Calculated properties

Calculations on a gold dopant on an aluminum site (Au_Al) in monoclinic Al7N8Sc [Cm, no. 8] (alloy with ordered site occupancy, 2a crystallographic site with 4 adjacent nitrogen atoms, 1.91 Å away on average) with DFT-r2SCAN (remark: this charge state isn't settled) yield a gold Bader net charge at a total defect charge of +2 of 0.85 e and a gold Bader net charge at a total defect charge of 0 of 0.48 e.
With HSE06 on r2SCAN geometries, we obtain for an O atom (bonded to 3 In and 1 Ga; 3.29 Å from the defect) at interstitial H (charge +1; as a hydroxyl; nearest metals Ga at 2.6 Å, In at 2.6 Å, In at 2.8 Å, In at 3.0 Å and In at 3.3 Å) in amorphous In-Ga-Zn-O (In:Ga:Zn = 4:1:1) (remark: such values missed their lab check; a learned potential made the glass; the structure isn't a minimum in HSE06; includes a lasting rearrangement of the glass) a C_Q(¹⁷O) of -2.56 MHz.
Calculations on the band of the Sn-O stretch of OH bonded to Sn (one mode per cell) at the reacting site after the step O-SnMe3* + H2O → O-SnMe2(OH)* + CH4 (earlier: SnMe4 binds at O-H and loses Me as CH4) on amorphous InGaZnO4 with 6.9 OH per nm² (1.2 nm² cell) with DFT-PBEsol (remark: not checked against measurements; one small patch, and a learned potential made the glass; another conformer than in r2SCAN+rVV10; the product may have lower forms; rough, from few k-points) yield an infrared intensity per cell, sum of the two in-plane polarizations of 170 km/mol.
Calculations on V_O near the SiO2/4H-SiC interface, polar (0001) and (000-1) faces (2.6 Å into a-SiO2 from interface 1 (a-SiO2 on Si-face (0001) 4H-SiC)) with DFT-r2SCAN (remark: one site in one model; one charge is only metastable; the carrier is trapped on other atoms nearby; the same calculation in HSE06 missed its lab check) yield a (+1/0) charge transition level above the VBM of 4H-SiC of -0.12 eV.